DFT results

tetragonal AgAuSc₂ (space group P4/mmm) / DFT-PBEsol / lowest optical phonon frequency at Γ (imaginary shown as negative): 75.68 cm^-1
rhombohedral ordered Mg₀.₇₅Zn₀.₂₅O (space group R3̄m), +1.6% axial strain along [11̄00] at fixed cross-section / rigid-ion Morse (force field) / strain energy per atom: 2.274 meV atom⁻¹ / longitudinal stress in uniaxial tension (+) or compression (−): 4.771 GPa
cubic Fe₄HfPd (space group F4̄3m), applied [110]–[001] shear of +6.75% / DFT-PBEsol / magnetic moment: 1.30 μB per atom
orthorhombic MnNi₅ (space group Cmmm), applied [100]–[010] shear of +3.38% / HISS (remark: doubtful) / strain energy per atom: -28.63 meV atom⁻¹ / τ: 0.186 GPa